DFT results

According to r2SCAN+rVV10, NaW3Te3 (C2/m) has a formation enthalpy of -0.26 eV/atom.